DFT results

Calculations on an In atom (neighbours O at 2.01, 2.13, 2.14, 2.18 and 2.53 Å; nearest metal Ga at 3.06 Å; 3.88 Å from the defect) at an O vacancy (charge +2; the missing O was bonded to 2 In and 2 Ga; nearest metals In at 2.0 Å, Ga at 2.3 Å, Ga at 2.4 Å, In at 2.5 Å and In at 3.5 Å) in amorphous In-Ga-O with In:Ga = 1:2 with LAK ΔSCF on r²SCAN geometries (remark: not checked against measurements; a learned potential made the glass; without the cell's charged background, about 0.2 eV higher per unit of positive charge) yield a ΔE_B(In 3d) with respect to the pristine-film In average of 0.20 eV.
Calculations on an In atom (neighbours O at 2.04, 2.08, 2.18, 2.24, 2.27 and 2.53 Å; nearest metal In at 3.12 Å) in amorphous In-Ga-Zn-O (In:Ga:Zn = 10:1:1) (non-defective cell, melt-quench realization 5) with r²SCAN ΔSCF (remark: not checked against measurements; a learned potential made the glass) yield a ΔE_B(In 3d) with respect to the pristine-film In average of -0.27 eV.
With r²SCAN ΔSCF, we obtain for an In atom (with a share of the trapped electrons; neighbours O at 2.03, 2.26 and 2.30 Å; nearest metal Ga at 2.66 Å; 1.45 Å from the defect) at an O vacancy (charge 0; the missing O was bonded to 2 In and 1 Ga; nearest metals In at 1.4 Å, Ga at 1.8 Å, In at 2.9 Å, In at 3.3 Å and Zn at 3.5 Å) in amorphous In-Ga-Zn-O (In:Ga:Zn = 3:1:1) (remark: not checked against measurements; a learned potential made the glass; includes a lasting rearrangement of the glass) a ΔE_B(In 3d) with respect to the pristine-film In average of 0.19 eV.
Calculations on an In atom (with a share of the trapped electrons; neighbours O at 2.18, 2.18 and 2.24 Å; nearest metal Zn at 2.56 Å; 1.91 Å from the defect) at an O vacancy holding one H (charge -1; as H on metal; the missing O was bonded to 2 In and 2 Zn; nearest metals Zn at 1.9 Å, In at 1.9 Å, Zn at 2.4 Å, In at 2.6 Å and Zn at 3.0 Å) in amorphous In-Zn-O with In:Zn = 1:2 with HSE06 ΔSCF on r²SCAN geometries (remark: not checked against measurements; a learned potential made the glass; it may ionize in a larger cell; metals trap two of the electrons, and in HSE06 such forms are almost never as stable as charge +1; without the cell's charged background, about 0.2 eV higher per unit of positive charge) yield a ΔE_B(In 3d) with respect to the pristine-film In average of -0.49 eV.
Calculations on an In atom (bonded to 6 O at 2.03 to 2.37 Å; 3.2 Å from the defect's centre; 1.8 Å into the amorphous InGaZnO4 from the interface) at a Ga vacancy with added H (charge -2; 3.0 Å into the amorphous InGaZnO4 from the interface) in a stack of a-SiO₂-coated a-InGaZnO₄ with HSE06 ΔSCF (remark: atoms' shifts narrowly missed their lab check; one small model of the interface; includes a wider rearrangement of the stack) yield an In 3d binding energy shift with respect to the same atom without the defect of -0.15 eV.
With r²SCAN ΔSCF, we obtain for a metal with a share of the trapped electrons at an O vacancy (charge 0) in amorphous In-Ga-Zn-O (In:Ga:Zn = 2:1:3) (remark: not checked against measurements; a learned potential made the glass; some sites may ionize in a larger cell; some sites include a lasting rearrangement of the glass) a mean In 3d core-level binding-energy shift over 24 In sites (relative to the In mean in the defect-free film) of -0.41 eV, an In 3d BE shift vs. the defect-free film's In mean (lowest of 24 In sites) of -0.72 eV, an In 3d chemical shift with respect to the average In 3d binding energy in the defect-free film, highest of 24 sites where that atom is indium of -0.01 eV, a 1σ scatter in ΔE_B(In 3d) over 24 sites where the atom is In of 0.22 eV, an In 3d core-level shift (CLS) averaged over the 4 sites with 3 O as bonded neighbours and referenced to the mean In binding energy in the defect-free film of -0.36 eV and an In 3d core-level shift (CLS) averaged over the 15 sites with 4 O as bonded neighbours and referenced to the mean In binding energy in the defect-free film of -0.39 eV.
Calculations on an In atom (with a share of the trapped electrons; neighbours O at 2.12, 2.19, 2.21 and 2.49 Å; nearest metal In at 2.70 Å; 3.76 Å from the defect) at interstitial H (charge -1; as a hydroxyl; nearest metals Ga at 2.4 Å, Ga at 2.5 Å, In at 2.6 Å, Ga at 2.8 Å and In at 3.2 Å) in amorphous In-Ga-Zn-O (In:Ga:Zn = 2:3:1) with r²SCAN ΔSCF (remark: not checked against measurements; a learned potential made the glass; the structure isn't a minimum in HSE06; metals trap two of the electrons, and in HSE06 such forms are almost never as stable as charge +1; without the cell's charged background, about 0.2 eV higher per unit of positive charge) yield a ΔE_B(In 3d) with respect to the pristine-film In average of -0.23 eV.
Calculations on an In atom (neighbours O at 2.05, 2.12, 2.14, 2.27 and 2.45 Å; H at 1.87 Å; nearest metal Zn at 3.25 Å; 1.87 Å from the defect) at an O vacancy holding two H (charge +2; as one H on metal and a hydroxyl; the missing O was bonded to 4 In; nearest metals In at 1.9 Å, In at 2.0 Å, In at 2.4 Å, In at 2.6 Å and In at 3.3 Å) in amorphous In-Zn-O with In:Zn = 2:1 with LAK ΔSCF on r²SCAN geometries (remark: not checked against measurements; a learned potential made the glass; includes a lasting rearrangement of the glass; without the cell's charged background, about 0.2 eV higher per unit of positive charge) yield a ΔE_B(In 3d) with respect to the pristine-film In average of -0.36 eV.
Calculations on an In atom (neighbours O at 2.06, 2.13, 2.16 and 2.19 Å; H at 1.87 Å; nearest metal Ga at 3.14 Å; 1.87 Å from the defect) at interstitial H (charge -1; as H on metal; nearest metals In at 1.9 Å, In at 2.0 Å, Ga at 2.7 Å, In at 3.2 Å and In at 3.2 Å) in amorphous In-Ga-O with In:Ga = 3:1 with r²SCAN ΔSCF (remark: not checked against measurements; a learned potential made the glass; usually not the lowest form at this charge; includes a lasting rearrangement of the glass; without the cell's charged background, about 0.2 eV higher per unit of positive charge) yield a ΔE_B(In 3d) with respect to the pristine-film In average of 0.04 eV.
Calculations on an In atom (with a share of the trapped electrons; neighbours O at 2.12, 2.16 and 2.18 Å; H at 2.01 Å; nearest metal Zn at 2.68 Å; 1.53 Å from the defect) at an O vacancy holding one H (charge -1; as H on metal; the missing O was bonded to 1 In and 3 Zn; nearest metals In at 1.5 Å, Zn at 1.8 Å, Zn at 1.9 Å, Zn at 2.2 Å and In at 3.3 Å) in amorphous In-Zn-O with In:Zn = 1:3 with LAK ΔSCF on r²SCAN geometries (remark: not checked against measurements; a learned potential made the glass; it may ionize in a larger cell; metals trap two of the electrons, and in HSE06 such forms are almost never as stable as charge +1; without the cell's charged background, about 0.2 eV higher per unit of positive charge) yield a ΔE_B(In 3d) with respect to the pristine-film In average of -0.17 eV.
Calculations on an In atom (with a share of the trapped electrons; neighbours O at 2.16, 2.21 and 2.30 Å; nearest metal Ga at 2.99 Å; 3.71 Å from the defect) at interstitial H (charge -1; as a hydroxyl; nearest metals Ga at 2.4 Å, Ga at 2.7 Å, In at 2.8 Å, In at 3.0 Å and Ga at 3.1 Å) in amorphous In-Ga-Zn-O (In:Ga:Zn = 1:4:1) with LAK ΔSCF on r²SCAN geometries (remark: not checked against measurements; a learned potential made the glass; metals trap two of the electrons, and in HSE06 such forms are almost never as stable as charge +1; without the cell's charged background, about 0.2 eV higher per unit of positive charge) yield a ΔE_B(In 3d) with respect to the pristine-film In average of -0.84 eV.
Calculations on an In atom (with a share of the trapped electrons; neighbours O at 2.15, 2.18, 2.24, 2.27 and 2.30 Å; nearest metal In at 2.86 Å; 3.89 Å from the defect) at interstitial H (charge -1; as a hydroxyl; nearest metals Zn at 2.4 Å, In at 2.6 Å, In at 2.7 Å, In at 3.0 Å and In at 3.3 Å) in amorphous In-Ga-Zn-O (In:Ga:Zn = 4:1:1) with r²SCAN ΔSCF (remark: not checked against measurements; a learned potential made the glass; metals trap two of the electrons, and in HSE06 such forms are almost never as stable as charge +1; includes a lasting rearrangement of the glass; without the cell's charged background, about 0.2 eV higher per unit of positive charge) yield a ΔE_B(In 3d) with respect to the pristine-film In average of -0.31 eV.
With HSE06 ΔSCF on r²SCAN geometries, we obtain for In on Ga's site next to Mg on Ga's site in beta-Ga2O3 (C2/m) (charge -1, on the Ga site with 6 O at 1.94 to 2.07 Å, atom: In with 6 O at 2.09 to 2.21 Å, part of the defect) (remark: such values missed their lab check, which had only other elements) a ΔE_B(In 3d) relative to In_Ga (q = 0) of -0.44 eV.
With r²SCAN ΔSCF, we obtain for an In atom (with a share of the trapped electrons; neighbours O at 2.08, 2.15, 2.24, 2.41 and 2.48 Å; nearest metal Ga at 2.58 Å; 1.77 Å from the defect) at an O vacancy with one H 4.2 Å away (charge -1; as H on metal; the missing O was bonded to 1 In and 3 Zn; the metals nearest to the vacant site are Ga at 1.5 Å, In at 1.8 Å, Zn at 2.5 Å, Zn at 2.6 Å and Zn at 3.3 Å) in amorphous In-Ga-Zn-O (In:Ga:Zn = 1:1:4) (remark: not checked against measurements; a learned potential made the glass; metals trap two of the electrons, and in HSE06 such forms are almost never as stable as charge +1; without the cell's charged background, about 0.2 eV higher per unit of positive charge) a ΔE_B(In 3d) with respect to the pristine-film In average of -0.53 eV.
With HSE06 ΔSCF, we obtain for an In atom (bonded to 5 O at 2.11 to 2.28 Å and 1 N at 2.36 Å; bonded to the added N; 2.7 Å into the amorphous In3GaZn2O8 from the interface) at N on O's site with added H (charge 0; 2.4 Å into the amorphous In3GaZn2O8 from the interface) in a stack of a-HfO₂-coated a-In₃GaZn₂O₈ (remark: atoms' shifts narrowly missed their lab check; one small model of the interface) an In 3d core-level shift with respect to the mean binding energy in the interior of a-In₃GaZn₂O₈ without the defect of -0.12 eV.
Calculations on an In atom (bonded to 5 O at 2.17 to 2.27 Å and 1 N at 2.20 Å; bonded to the added N; 2.1 Å into the amorphous In2O3 from the interface) at an O vacancy with added N (charge -1; at the interface) in a stack of a-HfO₂-coated a-In₂O₃ with r²SCAN ΔSCF on HSE06 geometries (remark: atoms' shifts narrowly missed their lab check; one small model of the interface) yield an In 3d core-level shift with respect to the mean binding energy in the interior of a-In₂O₃ without the defect of -0.95 eV.
Calculations on an In atom (with a share of the trapped electrons; neighbours O at 2.14, 2.21, 2.22 and 2.36 Å; H at 1.96 Å; nearest metal Zn at 2.80 Å; 1.93 Å from the defect) at an O vacancy with one H 2.2 Å away (charge -1; as H on metal; the missing O was bonded to 2 In and 1 Ga; the metals nearest to the vacant site are In at 1.4 Å, In at 1.9 Å, Ga at 2.9 Å, Zn at 3.0 Å and Ga at 3.1 Å) in amorphous InGaZnO4 of low density (5.53 g/cm³) with r²SCAN ΔSCF (remark: not checked against measurements; a learned potential made the glass; it may ionize in a larger cell; metals trap two of the electrons, and in HSE06 such forms are almost never as stable as charge +1; without the cell's charged background, about 0.2 eV higher per unit of positive charge) yield a ΔE_B(In 3d) with respect to the pristine-film In average of -0.43 eV.
With PBEsol ΔSCF on r²SCAN geometries, we obtain for the complex formed by a H interstitial and P-site Se (Hᵢ–Se_P) in zinc blende InP (F4̄3m, #216) (charge 0, atom: In with 1 H at 1.90 Å, 3 P at 2.54 Å and 1 Se at 3.13 Å, 1.9 Å from the defect) (remark: such values missed their lab check, which had only other elements; one k-point can split like atoms by about 0.3 eV) an In 3d BE shift vs. pristine crystal of -0.30 eV.
Calculations on an In atom (bonded to 5 O at 2.08 to 2.44 Å; 2.4 Å from the defect's centre; 6.0 Å into the amorphous InGaZnO4 from the other interface) at an O vacancy with added F (charge +1; 6.0 Å into the amorphous InGaZnO4 from the interface) in a stack of a-Al₂O₃-coated a-InGaZnO₄ with PBEsol ΔSCF on HSE06 geometries (remark: atoms' shifts narrowly missed their lab check; one small model of the interface; includes a wider rearrangement of the stack) yield an In 3d core-level shift with respect to the mean binding energy in the interior of a-InGaZnO₄ without the defect of 0.24 eV, an indium 3d chemical shift excluding final-state screening, referred to the average photoemission line inside the amorphous InGaZnO₄ film without the defect of 0.24 eV and an In 3d CLS, screening part (ref. mean line inside defect-free a-InGaZnO₄) of 0.00 eV.
Calculations on an In atom (with a share of the trapped electrons; neighbours O at 2.03, 2.13, 2.13, 2.30 and 2.40 Å; nearest metal In at 2.90 Å; 2.17 Å from the defect) at an O vacancy (charge 0; the missing O was bonded to 4 In; nearest metals In at 2.0 Å, In at 2.1 Å, In at 2.2 Å, In at 2.6 Å and Ga at 3.5 Å) in amorphous In-Ga-Zn-O (In:Ga:Zn = 3:1:2) with LAK ΔSCF on r²SCAN geometries (remark: not checked against measurements; a learned potential made the glass; includes a lasting rearrangement of the glass) yield a ΔE_B(In 3d) with respect to the pristine-film In average of -0.46 eV.
Calculations on an In atom (bonded to 3 O at 2.04 to 2.13 Å and 1 N at 2.31 Å; bonded to the added N; 5.9 Å into the amorphous InGa3Zn2O8 from the other interface) at an O vacancy with added N (charge +1; 6.7 Å into the amorphous InGa3Zn2O8 from the interface) in a stack of amorphous HfO2 on amorphous InGa3Zn2O8 with HSE06 ΔSCF (remark: atoms' shifts narrowly missed their lab check; one small model of the interface; includes a wider rearrangement of the stack) yield an In 3d binding energy shift with respect to the same atom without the defect of 0.09 eV.
With LAK ΔSCF on r²SCAN geometries, we obtain for an In atom (neighbours O at 1.98, 2.05, 2.13 and 2.14 Å; nearest metal Zn at 3.18 Å) in amorphous In-Zn-O with In:Zn = 1:5 (non-defective cell, melt-quench realization 5) (remark: not checked against measurements; a learned potential made the glass) a ΔE_B(In 3d) with respect to the pristine-film In average of 0.21 eV.
Calculations on an In atom (with a share of the trapped electrons; neighbours O at 2.08, 2.10 and 2.12 Å; nearest metal Zn at 2.56 Å; 5.11 Å from the defect) at interstitial H (charge -1; as a hydroxyl; nearest metals Zn at 2.6 Å, Zn at 2.7 Å, In at 2.7 Å, Ga at 3.0 Å and Zn at 3.2 Å) in amorphous In-Ga-Zn-O (In:Ga:Zn = 2:1:2) with HSE06 ΔSCF on r²SCAN geometries (remark: not checked against measurements; a learned potential made the glass; it may ionize in a larger cell; metals trap two of the electrons, and in HSE06 such forms are almost never as stable as charge +1; includes a lasting rearrangement of the glass; without the cell's charged background, about 0.2 eV higher per unit of positive charge) yield a ΔE_B(In 3d) with respect to the pristine-film In average of -0.71 eV.
Calculations on an In atom (neighbours O at 2.05, 2.08, 2.17 and 2.24 Å; H at 1.75 Å; nearest metal Ga at 3.14 Å; 1.75 Å from the defect) at an O vacancy with one H 3.4 Å away (charge -1; as H on metal; the missing O was bonded to 3 In and 1 Ga; the metals nearest to the vacant site are In at 1.5 Å, In at 2.0 Å, Ga at 2.2 Å, In at 3.3 Å and Ga at 3.6 Å) in amorphous In-Ga-O with In:Ga = 1:1 with HSE06 ΔSCF on r²SCAN geometries (remark: not checked against measurements; a learned potential made the glass; metals trap two of the electrons, and in HSE06 such forms are almost never as stable as charge +1; without the cell's charged background, about 0.2 eV higher per unit of positive charge) yield a ΔE_B(In 3d) with respect to the pristine-film In average of -0.25 eV.
Calculations on an In atom (neighbours O at 2.07, 2.10, 2.11, 2.22, 2.25 and 2.57 Å; nearest metal In at 3.05 Å) in amorphous In₂O₃ (non-defective cell, melt-quench realization 6) with LAK ΔSCF on r²SCAN geometries (remark: not checked against measurements; a learned potential made the glass) yield a ΔE_B(In 3d) with respect to the pristine-film In average of -0.06 eV.
With r²SCAN ΔSCF, we obtain for an In atom (neighbours O at 2.07, 2.07, 2.07, 2.11 and 2.34 Å; nearest metal Ga at 3.09 Å) in amorphous In-Ga-O with In:Ga = 2:1 (non-defective cell, melt-quench realization 6) (remark: not checked against measurements; a learned potential made the glass) a ΔE_B(In 3d) with respect to the pristine-film In average of -0.02 eV.
Calculations on an In atom (with a share of the trapped electrons; neighbours O at 2.13, 2.20, 2.29 and 2.32 Å; nearest metal Ga at 2.86 Å; 1.69 Å from the defect) at an O vacancy (charge 0; the missing O was bonded to 1 In and 2 Ga; nearest metals Ga at 1.4 Å, In at 1.7 Å, Ga at 2.6 Å, Ga at 3.5 Å and Ga at 3.5 Å) in amorphous In-Ga-O with In:Ga = 1:5 with r²SCAN ΔSCF (remark: not checked against measurements; a learned potential made the glass; includes a lasting rearrangement of the glass) yield a ΔE_B(In 3d) with respect to the pristine-film In average of -0.66 eV.
Calculations on an In atom (with a share of the trapped electrons; neighbours O at 2.12, 2.24, 2.25, 2.34 and 2.36 Å; nearest metal In at 2.87 Å; 3.97 Å from the defect) at interstitial H (charge -1; as a hydroxyl; nearest metals Ga at 2.3 Å, Zn at 2.6 Å, In at 2.7 Å, Ga at 2.7 Å and Ga at 3.0 Å) in amorphous In-Ga-Zn-O (In:Ga:Zn = 3:2:1) with r²SCAN ΔSCF (remark: not checked against measurements; a learned potential made the glass; it may ionize in a larger cell; metals trap two of the electrons, and in HSE06 such forms are almost never as stable as charge +1; without the cell's charged background, about 0.2 eV higher per unit of positive charge) yield a ΔE_B(In 3d) with respect to the pristine-film In average of -0.53 eV.
Calculations on an In atom (with a share of the trapped electrons; neighbours O at 2.12, 2.15 and 2.18 Å; nearest metal Zn at 2.76 Å; 1.23 Å from the defect) at an O vacancy (charge 0; the missing O was bonded to 2 In and 1 Zn; nearest metals In at 1.2 Å, In at 2.1 Å, Zn at 2.2 Å, Zn at 3.1 Å and In at 3.4 Å) in amorphous In-Zn oxide (In:Zn = 5:1) with r²SCAN ΔSCF (remark: not checked against measurements; a learned potential made the glass) yield a ΔE_B(In 3d) with respect to the pristine-film In average of -0.02 eV.
With PBEsol ΔSCF on HSE06 geometries, we obtain for an In atom (bonded to 6 O at 2.04 to 2.25 Å; 2.6 Å from the defect's centre; 2.0 Å into the amorphous InGaZn4O7 from the interface) at interstitial H (charge +1; 2.1 Å into the amorphous InGaZn4O7 from the interface) in a stack of amorphous Al2O3 on amorphous InGaZn4O7 (remark: atoms' shifts narrowly missed their lab check; one small model of the interface) an In 3d core-level shift with respect to the mean binding energy in the interior of a-InGaZn₄O₇ without the defect of 0.18 eV, an indium 3d chemical shift excluding final-state screening, referred to the average photoemission line inside the amorphous InGaZn₄O₇ film without the defect of 0.07 eV and an In 3d CLS, screening part (ref. mean line inside defect-free a-InGaZn₄O₇) of 0.11 eV.